Simulation summary

transition-state theory on optB88-vdW//r2SCAN+rVV10 predicts that trihydrido(trimethylamine)aluminium adsorbed on a full inhibitor layer of aniline (bound by aniline → C6H6N* + ½ H2; 1.9 per nm²) on pristine Ru(0001) (slab cell with a surface area of 1.57 nm²) (remark: not checked against measurements; with estimated vibrations) has an Arrhenius E_a for molecular desorption at 250 °C of 3.06 eV, a decadic logarithm of the molecular desorption rate constant in s⁻¹ at 150 °C of -19.5, a decadic logarithm of the molecular desorption rate constant in s⁻¹ at 250 °C of -12.5 and a decadic logarithm of the molecular desorption rate constant in s⁻¹ at 350 °C of -7.8.